First-principles data

Y8PtGe3Te4 (space group R-3m), Lu substituting for Y (next to 3 Ge and 3 Te), 1 in 16; PBEsol; substitutional energy 0.33 eV